DFT results

CaLa$_3$Se$_4$ (space group Cmmm), S incorporated on the Se sublattice (SSe) (next to 2 Ca and 4 La), on 1 of 16 sublattice sites; GGA-PBEsol; DOS near E$_F$ (about ±0.4 eV): 0.510 states/eV per atom